Calculated properties

1. WO₂ (Fm3̄m): r²SCAN+rVV10 (remark: doubtful: it includes the strain energy of another functional's geometry) energy per atom referenced to the R3m structure 484.9 meV/atom
2. SrNiPdSi (P-6m2): RPA@r²SCAN energy per atom referenced to the R3m structure -16.15 meV/atom
3. B1 InN: MACE-MPA-0 (machine-learned potential) energy per atom referenced to the R3m structure 208.7 meV/atom
4. ZrI₂ (P3̄m1): RPA@r²SCAN energy per atom referenced to the R3m structure 135.2 meV/atom
5. 1T-NbS₂: RPA@r²SCAN energy per atom referenced to the R3m structure 24.92 meV/atom
6. CaInI₃ (P2₁/m): rev-vdW-DF2 (remark: doubtful: it includes the strain energy of another functional's geometry) energy per atom referenced to the R3m structure -63.13 meV/atom
7. SrBi2S4 (R-3m): MACE-MPA-0+D3(BJ) (machine-learned potential) energy per atom referenced to the R3m structure -177.3 meV/atom
8. HgSbAs (C2/m): SevenNet-0 (machine-learned potential) (remark: doubtful: it includes the strain energy of another functional's geometry) energy per atom referenced to the R3m structure 27.58 meV/atom